Calculated properties

SevenNet-0 (machine-learned potential) run on K4P3Br3 (Cm, No. 8), at 1.5 GPa finished: average volume per atom = 34.0 Å3/atom
PBE run on SrNi5As3 (Cmcm, No. 63) finished: average volume per atom = 15.3 Å3/atom